Simulation summary

According to MACE-MPA-0 (machine-learned potential), SrLaTi$_2$O$_6$ (space group I$\bar{4}$2m) has an atomic volume of 12 Å³ per atom.
According to r²SCAN+D3(BJ)-ATM, CaMg2H6 (space group P4/mmm) (+0.8% biaxial strain in the (110) plane) has a total energy per atom referenced to zero strain of 0.514 meV/atom and a mean in-plane stress σ$_∥$ (positive = tensile) of 0.880 GPa.
According to LDA, NiSiP$_2$ (space group P$\bar{4}$m2) has a single-crystal elastic constant C13 of 118.4 GPa, a single-crystal elastic constant C33 of 206.8 GPa, a single-crystal elastic constant C44 of 54.40 GPa, a Voigt-Reuss-Hill Poisson ratio ν$_{VRH}$ of 0.349, a longitudinal sound speed in the polycrystalline material of 6.957 km/s and a polycrystalline transverse sound velocity of 3.348 km/s.
At the DD-RSH-CAM level, AlBN$_2$ (space group Pmn2$_1$) (under 4 GPa) shows a calculated band gap of 6.5 eV.
At the PBEsol level, SnN$_3$Cl (space group P2$_1$/m) (remark: without LO-TO splitting) shows a highest optical phonon frequency at Γ of 2088 1/cm.
According to r²SCAN+rVV10, SrTiF$_6$ (space group R$\bar{3}$m) has an effective mass of electrons of 4.85 m_e.
At the HSE06 level, Ti2RhN (space group R-3m) shows a mean density of states in a window of roughly ±0.2 eV centred on E$_F$ of 0.571 states/eV per atom and an average band velocity magnitude at E$_F$ of 4.038 10⁵ m/s.
According to r2SCAN, LaYMo2N6 (space group Pm) has a calculated smallest direct gap of 1.547 eV.
At the PBEsol level, Pb2MgSnSe4 (space group P2/m) shows a lowest ω$_{opt}$(Γ) (< 0 if imaginary) of 38.12 1/cm.
According to BLYP, Ir$_2$ZnZr (space group I4/mmm) has an atomic volume of 17 Å³ per atom.
At the r2SCAN level, Y$_2$HfO$_5$ (space group Cmcm) (keeping the La$_2$HfO$_5$ lattice) shows a calculated band gap of 4.3 eV.
At the BLYP+D3 level, CsKBr$_2$ (space group R$\bar{3}$m) (under 1 GPa) (remark: without LO-TO splitting) shows a highest optical phonon frequency at Γ of 129 1/cm.
At the PBEsol level, SrCaO2 (space group R-3m) shows a single-crystal elastic constant C13 of 60.69 GPa, a single-crystal elastic constant C33 of 192.6 GPa, a single-crystal elastic constant C44 of 70.90 GPa, a Voigt-Reuss-Hill Poisson ratio ν$_{VRH}$ of 0.234, a longitudinal sound speed in the polycrystalline material of 6.627 km/s and a polycrystalline transverse sound velocity of 3.906 km/s.
At the HSE06 level, PtAg$_2$Cu$_3$ (space group P2/m) shows an E$_{form}$ of 0.0 eV atom⁻¹.
At the PBEsol+DMFT level, Ru$_2$CuAl$_9$ (space group P$\bar{3}$m1) shows a maximum long-time d-shell magnetic moment in the paramagnetic phase of 0.013 μB, a maximum instantaneous local moment of a d shell of 1.382 μB and a quasiparticle mass enhancement factor m*/m$_b$ of 1.037.
According to SCAN+rVV10, InBr3 (space group C2/m) has an E$_{form}$ of -1.2 eV atom⁻¹. Experiment gives it a formation enthalpy of -97.2 kcal/mol, or -1.05 eV/atom (298 K).
At the r2SCAN level, MgV$_2$O$_6$ (space group C2/m) (+1.6% (001) biaxial strain, out-of-plane dimension fixed) (remark: doubtful: this method may have relaxed the cell to another structure than the given one) shows a static k value of 12.
At the HSE06 level, BaSc$_2$Ag$_3$ (space group P4/mmm) shows a bulk modulus B$_0$ of 54 GPa.
At the HSE03 level, WMoRh$_2$ (space group P4/mmm) shows a calculated band gap of 0.0 eV.
At the HSE06 level, ScLiSe2 (space group P-3m1) shows a calculated smallest direct gap of 2.980 eV.
According to r²SCAN+rVV10, NbReMo2Se8 (space group Pmm2) (+3% biaxial strain in the (010) plane, other dimensions held) has a lowest ω$_{opt}$(Γ) (< 0 if imaginary) of 22.11 1/cm.
At the MS-PBEl level, chalcopyrite CuBSe$_2$ (space group I$\bar{4}$2d) (uniaxial [110] strain of +1.5%) shows an atomic volume of 17 Å³ per atom.
According to PBEsol, HfMnCoGe (space group F$\bar{4}$3m) has a lowest ω$_{opt}$(Γ) (< 0 if imaginary) of 187.2 1/cm.
According to PBEsol, KZrSbO$_5$ (space group C2/c) (keeping the KZrPO$_5$ lattice) has a lowest ω$_{opt}$(Γ) (< 0 if imaginary) of -83.59 1/cm, an average high-frequency dielectric constant of 4.139 and a n$_∞$ (orientational average) of 2.034.
At the r2SCAN level, HfTi$_2$Ru$_3$Al$_6$ (space group Imm2) (remark: without LO-TO splitting) shows a highest optical phonon frequency at Γ of 400 1/cm.
According to vdW-DF3-opt2, AlGa$_3$S$_2$Se$_4$ (space group Cm) (remark: doubtful: it includes the strain energy of another functional's geometry) has an E$_{form}$ of -0.7 eV atom⁻¹.
According to PET-OMAD-S (machine-learned potential), BaLi$_2$AlS$_4$ (space group I222) has an E$_{form}$ of -1.3 eV atom⁻¹.
According to PBEsol, BeCdSe$_2$ (space group Cm) ((010) plane strained biaxially by -0.75%) has a lowest ω$_{opt}$(Γ) (< 0 if imaginary) of 37.31 1/cm, an average high-frequency dielectric constant of 7.004 and a n$_∞$ (orientational average) of 2.646.
At the r²SCAN+D3(BJ) level, InGaTe$_2$ (space group P3m1) ((0001) plane strained biaxially by +2.4%) shows an a of 4.289 Å, a cell length c of 17.12 Å, a ρ of 5.354 g cm⁻³, an average nearest-neighbor distance ⟨d$_{NN}$⟩ of 2.699 Å, a minimum distance from Te to its nearest neighbors of 2.736 Å and a maximum first-shell bond length around tellurium of 2.836 Å.
According to PBEsol, PdIr$_7$Si$_4$ (space group I$\bar{4}$2m) has a lowest ω$_{opt}$(Γ) (< 0 if imaginary) of 96.56 1/cm.
At the PET-OMAD-S (machine-learned potential) level, Y$_2$InAl (space group Amm2) shows an atomic volume of 26 Å³ per atom.
According to PBEsol, ZrCu2Ge2 (space group Fmmm) (remark: doubtful: it relaxed to a cell whose proportions differ from the given one's by over 8%) has an atomic volume of 15 Å³ per atom.